Calculated properties

Zr diffusion along the Σ5 (210)[001] symmetric tilt grain boundary in fcc Cu was studied in RPBE (remark: the same calculation in r2SCAN missed its lab check), where its migration energy of the Zr–vacancy pair on Cu sites along [001] equals 1.43 eV and its Em of the Zr interstitial/interstitialcy along [1-20] equals 1.34 eV.
Within DFT (r2SCAN), interphase-boundary diffusion of Zr along the coincidence-matched Cu(111)/Ru(0001) interface (surface cell ratio 13:12, misorientation 16.1°, Ru strain ε1 = -2.7%, ε2 = -2.7%) (remark: this method missed its lab check; an idealized interface) is found to have a migration energy of the Zr–vacancy pair on Cu sites along [-101] of 1.10 eV and a migration energy of the Zr–vacancy pair on Cu sites along [1-21] of 1.10 eV.